{"formula": "otherwise H-covered Ge(001) with a (2×1) reconstruction", "case": "reaction Br* + H* → HBr(g) (recombinative desorption) at the two atoms of one dimer (Ge-Br and Ge-H), lateral cell area of 2.56 nm²", "xc": "transition-state theory on RPBE//r²SCAN+rVV10", "remark": "r2SCAN+rVV10 missed its lab check on barriers; the products lie above the transition state; the saddle may be that of another motion", "log10 of k in 1/s for the activated step at a temperature of 300 °C": 0.3, "log10 of k in 1/s for the activated step at a temperature of 400 °C": 2.4, "log10 of k in 1/s for the activated step at a temperature of 500 °C": 4.0}
{"formula": "one boron atom substituting for nickel in the uppermost plane of the nickel-terminated (100) face of delta-Ni2Si", "case": "lattice constants ordered b < a < c", "xc": "r²SCAN+rVV10 on rescaled rev-vdW-DF2 geometries", "remark": "the same calculation in rev-vdW-DF2 missed its lab check on pure metals; the clean slab may be magnetic", "formation energy of substitutional B on the Ni site relative to BH3(g) − 3/2 H2(g) and ferromagnetic Ni(s) [eV]": -0.34}
{"formula": "pristine (110) facet of W", "case": "ordered monolayer of the carboxylic acid C11H5F17O2 (R-COOH → RCOO* + ½ H2, R = 1H,1H,2H,2H-perfluorodecyl)", "xc": "r²SCAN+rVV10 on rev-vdW-DF2 geometries", "remark": "not checked against measurements; a small difference, which magnifies errors", "reaction energy per additional molecule as coverage goes from 2.36 to 2.83 nm⁻² (negative if favourable) [eV]": -2.8}
{"formula": "gas-phase reaction SiCl2(CH3)2 → SiCl(CH2)(CH3) + HCl", "xc": "ωB97M-V//PBE0-D3(BJ)", "remark": "this method missed its lab check on main-group barriers; the saddle lies below the separated products", "activation enthalpy ΔH‡ at 298 K, one step [kJ mol⁻¹]": 325.4}
{"formula": "aqueous oxidation of the Si-As bond of SiH2(OH)-AsH2 (a cluster model of arsenic-doped silicon) by HO2⁻", "case": "extra explicit H2O: 3, etchant: 1 mol/L, reaction type: multistep oxidation", "xc": "ωB97M-V/SMD//B3LYP-D4", "remark": "this method missed its lab check", "Gibbs energy change ΔG for forming the prereaction complex from the separated reactants at 25 °C [kJ mol⁻¹]": -10.8, "ΔG_TS1 relative to the sum of the isolated reactants (Si–O bond making, T = 25 °C) [kJ mol⁻¹]": 23.2, "Gibbs energy of the addition intermediate at 25 °C measured from the isolated reactants [kJ mol⁻¹]": -4.7, "TS2 free energy at 25 °C referenced to infinitely separated reactants (As-O bond making, Si-As and O-O bond breaking, H transfer) [kJ mol⁻¹]": 26.5, "G(product complex) − G(separated reactants) at 25 °C [kJ mol⁻¹]": -386.9}
{"formula": "bare TiN(100)", "case": "reaction iPrOH → C3H7O* + H* (by C-H scission, with the H going to the surface's N; iPrOH = isopropanol), 1.16 nm² cell, gas at 10 Pa", "xc": "transition-state theory on rev-vdW-DF2//r²SCAN+rVV10", "remark": "this method missed its lab check on sticking probabilities; its electronic state is in doubt; the product can fall back, so it assumes a further step that takes 1 s; with estimated vibrations", "lg(r_net / s⁻¹) per site, competing pathways excluded, T = 150 °C": -16.7, "lg(r_net / s⁻¹) per site, competing pathways excluded, T = 250 °C": -15.9, "lg(r_net / s⁻¹) per site, competing pathways excluded, T = 350 °C": -15.4, "lg(r_net / s⁻¹) per site, competing pathways excluded, T = 450 °C": -15.0}
{"formula": "4H-silicon carbide", "sg": "P6_3mc, No. 186", "case": "tungsten at an interstitial site (W(i)), 4H polytype, charge +3, spin 1/2, about Cs symmetry, nucleus: Si with 3 C at 1.75 to 1.91 Å and 1 W at 2.25 Å, 2.25 Å from the atom with the most spin", "xc": "PBEsol on HSE06 geometries", "remark": "the isotropic part lacks core polarization", "isotropic hyperfine interaction with the ²⁹Si nucleus [MHz]": 4.75, "anisotropic ²⁹Si hyperfine constant b (A∥ = a + 2b) [MHz]": 0.80}
{"formula": "SrCu2Ga", "sg": "R-3m, No. 166", "xc": "PBEsol + Boltzmann transport with electron-phonon scattering", "remark": "the same calculation in r2SCAN missed its lab check on Hall coefficients for a constant mean free path; so anisotropic that a polycrystal's value can lie far from the mean; the functionals disagree on the Hall coefficient's sign", "ordinary R_H at 295 K (H ∥ a, low-field limit, negative if electron-like) [×10⁻¹⁰ m³/C]": 0.650, "295 K low-field ordinary Hall coefficient (B along c, electrons negative, holes positive) [×10⁻¹⁰ m³/C]": 0.283, "directional mean of the ordinary Hall coefficient for ω_cτ ≪ 1 at 295 K (R_H < 0 for electrons) [×10⁻¹⁰ m³/C]": 0.528, "μ_Hall (295 K, e-ph scattering only, from direction-averaged quantities) [cm²/(V s)]": 3.9}
{"formula": "the gas-phase dissociative electron attachment e⁻ + Nb(O)H → NbO⁻ + H", "xc": "PBE0-D3(BJ)//ωB97X-D3(BJ)", "remark": "not checked against measurements", "reaction threshold energy from thermochemistry at 0 K [eV]": 1.65}
{"formula": "gaseous Ni(CO)3", "case": "name: tricarbonylnickel", "xc": "B2GP-PLYP-D3(BJ)//ωB97X-D3(BJ)", "remark": "not checked against measurements; the double hybrid and the other functionals disagree", "IP_vert [eV]": 9.98}
{"formula": "He–Ta pair (neutral atoms, isolated)", "case": "zero of energy at infinitely separated atoms, lowest electronic state obtained", "xc": "scalar-relativistic LDA", "remark": "not checked against measurements", "E_int at R = 0.35 Å [eV]": 663.4, "E_int at R = 0.4 Å [eV]": 468.6, "E_int at R = 0.45 Å [eV]": 337.8, "E_int at R = 0.5 Å [eV]": 247.5}
{"formula": "Cl-terminated m-HfO2(-111) (9.2 Cl nm⁻²)", "case": "reaction Hf* + 4 Cl* + NMe3(g) → Hf vacancy + HfCl4(NMe3)(g) at a top Hf atom (originally bonded to 4 O and 3 Cl), A = 1.31 nm² per surface cell", "xc": "rev-vdW-DF2//r²SCAN+rVV10", "remark": "not checked against measurements; includes the strain of a crowded layer; may include a rearrangement of the surface", "ΔE_rxn per atom removed (overall reaction) [eV]": -0.15}
{"formula": "polar Pca2₁ HfO2 containing Sr on 6.25% of cation sites together with compensating O-site vacancies on 3.12% of O sites", "case": "no applied stress, random alloy modelled by one Hf30Sr2O62 SQS, single-domain, axis convention: 1 the longest axis, 3 parallel to P on the fluorite-referenced branch", "xc": "HSE06", "remark": "not checked against measurements", "piezoelectric coefficient e33 [C/m²]": -1.23, "piezoelectric coefficient e31 [C/m²]": -1.60, "piezoelectric coefficient e32 [C/m²]": -1.60, "piezoelectric coefficient e15 [C/m²]": -0.42, "piezoelectric coefficient e24 [C/m²]": 0.37}
{"formula": "a-In-Zn-O (cation ratio In:Zn = 1:1)", "case": "O atom (bonded to 1 In and 3 Zn; 3.68 Å from the defect) at interstitial H (charge +1; as a hydroxyl; nearest metals Zn at 2.2 Å, Zn at 2.3 Å, In at 2.4 Å, Zn at 2.8 Å and In at 2.9 Å)", "xc": "r2SCAN", "remark": "not checked against measurements; a learned potential made the glass; without the cell's charged background, about 0.2 eV higher per unit of positive charge; with the core hole its sign may differ", "initial-state ΔBE(O 1s) vs. the O mean in the defect-free film [eV]": 0.44, "initial-state ΔBE(O 1s) vs. the same atom without the defect [eV]": 0.04}
{"formula": "amorphous 1:1:4 indium-gallium-zinc oxide", "case": "Zn atom (bonded to 4 O; to 5 O without the defect; 3.31 Å from the defect) at an O vacancy (charge +2; the missing O was bonded to 1 In, 1 Ga and 2 Zn; nearest metals Ga at 2.0 Å, Zn at 2.1 Å, Zn at 2.6 Å, In at 2.7 Å and Zn at 3.2 Å)", "xc": "LAK on r²SCAN geometries", "remark": "such values missed their lab check; a learned potential made the glass; includes a lasting rearrangement of the glass", "⁶⁷Zn quadrupolar coupling constant C_Q [MHz]": 30.6}
{"formula": "alpha-quartz silica", "sg": "P3_221, No. 154", "case": "hafnium-hydrogen pair (Hf(Si)–H(i)), spin state with total moment 1 μB for defect charge 0 and 0 μB for defect charge -1, metastable form of the defect at charge 0", "xc": "DD-r²SCAN", "remark": "one charge is never the lowest (negative U); one vibration describes it poorly; such barriers missed their lab check, and real ones can be far lower", "ΔE_b for electron capture, q = 0 (classical, from potential energy curves along the configuration coordinate) [eV]": 0.65, "nonradiative electron capture barrier in the Marcus approximation, charge state 0 before capture [eV]": 0.42, "Marcus hole-capture barrier, q = -1 [eV]": 0.95}